Compound, Symmetry, Functional, Real part ε_1 of the complex permittivity for 633 nm light, Imaginary permittivity ε″ at 633 nm
orthorhombic CaMg6Ni6 intermetallic, Immm, r²SCAN, -8.1, 14
tetragonal Pd15In4Bi intermetallic, P4/mmm, r²SCAN, -8.2, 28
hexagonal Mg6PtBi2 intermetallic, P-62m, r²SCAN, 10, 23
rhombohedral Cu6AuZn12 intermetallic, R-3, r²SCAN, -17, 20
Ti2NbAuC, P4/mmm, r²SCAN, 10, 26
SmRu2CP, Cmcm, r²SCAN, 4.8, 19
Zr2AgZn, P4mm, r²SCAN, -1.2, 28
orthorhombic Ba3Rh2Sn3 intermetallic, Cmcm, r²SCAN, -1.2, 12
orthorhombic Ca2Au intermetallic, Pnma, r²SCAN, -11, 13
tetragonal BaMg2Tl2 intermetallic, I4/mmm, r²SCAN, -8.9, 18
hexagonal diamond Sn, -, r²SCAN, 22, 15
tetragonal CaPdBN, P4/nmm, r²SCAN, 7.0, 5.3
tetragonal Ba2Pd3AuSn4 intermetallic, P-4m2, r²SCAN, -9.5, 12
tetragonal ordered Ta1.5Nb0.5Mn, P4/mmm, r²SCAN, 2.9, 28
orthorhombic BaScZn10 intermetallic, Pmmm, r²SCAN, -2.3, 27
orthorhombic Ti2Te (titanium telluride), Cmcm, r²SCAN, 1.2, 21
rhombohedral NaZrS2 (sodium zirconium sulfide), R-3m, r²SCAN, 2.9, 0.39
orthorhombic CaAlAs (calcium aluminum arsenide), Cmcm, r²SCAN, 14, 4.6
cubic Al, P4132, r²SCAN, -59, 17
orthorhombic La3Au9Ga2 intermetallic, Immm, r²SCAN, -9.5, 15
Li8BaAg4, I4/mmm, r²SCAN, -13, 5.1
Li4Ag4Au, I4/mmm, r²SCAN, -17, 6.0
monoclinic SrAg3In9 intermetallic, C2/m, r²SCAN, -26, 24
orthorhombic Zr3Cu6Ga5 intermetallic, Immm, r²SCAN, -0.12, 19
Ca2ZnAl2, C2/m, r²SCAN, -6.8, 18
cubic Cu6TiGeSe8, F-43m, r²SCAN, 7.5, 5.5
Pd6InBi, P4/mmm, r²SCAN, -6.5, 37
rhombohedral Y3Pt7Au2 intermetallic, R-3m, r²SCAN, -0.76, 21
SrAu5Al2, Immm, r²SCAN, -15, 17
CaAgAuSn, F-43m, r²SCAN, -24, 18
tetragonal Hf11Ga10 intermetallic, I4/mmm, r²SCAN, 2.7, 23
tetragonal TaVCrRu intermetallic, P4mm, r²SCAN, 2.5, 32